Calculated properties

intermetallic Ni6Co4CuAl (Imm2); EAM (force field); incompressibility: 155 GPa
YScAlInN4 (P2/m); PBEsol; incompressibility: 198 GPa
IrRhPt4Al8 (P2/m); PET-OMat-S (machine-learned potential); incompressibility: 163 GPa
Fe5Ge3 (Im-3m); rVV10; incompressibility: 195 GPa
rubidium rhodium oxide Rb4RhO4 (C2/m); MACE-MPA-0 (machine-learned potential); incompressibility: 27 GPa
BiGa2Mg4SbN8 (Pm); PET-OMAD-S+D3(BJ) (machine-learned potential); incompressibility: 132 GPa
intermetallic Pt3Ag5 (Cmmm); HSE06; incompressibility: 138 GPa
intermetallic CaMgAu5 (I-4m2); PET-OMAD-S (machine-learned potential); incompressibility: 104 GPa
intermetallic Pt5Ag6 (C2/m); PBEsol; incompressibility: 181 GPa
intermetallic Ca2PtAu (P2_1/m); PBEsol; incompressibility: 61 GPa
HfTe2Se (Pm); rVV10; incompressibility: 34 GPa
MgSn2Pb2Se5 (Cm); SevenNet-l3i5 (machine-learned potential); incompressibility: 43 GPa
Ga4B2As3Sb3 (P3m1); SG4; incompressibility: 67 GPa
Th4N2Bi2SO (C222); MACE-MPA-0 (machine-learned potential); incompressibility: 71 GPa
ZnCd3STe2Se (Pm); r2SCAN; incompressibility: 48 GPa
Hf3ZrTi2Ag6 (Cmm2); PBEsol; incompressibility: 130 GPa